First-principles data

InGaZnO4 in the amorphous state, In atom (bonded to 5 O; 3.86 Å from the defect) at an O vacancy (charge 0; the missing O was bonded to 1 In, 1 Ga and 1 Zn; nearest metals In at 1.6 Å, Ga at 1.7 Å, Zn at 2.2 Å, Zn at 3.0 Å and Ga at 3.6 Å) by HSE06 on r2SCAN geometries (remark: such values missed their lab check, which had only other elements; a learned potential made the glass) => ¹¹⁵In quadrupolar coupling constant C_Q 192 MHz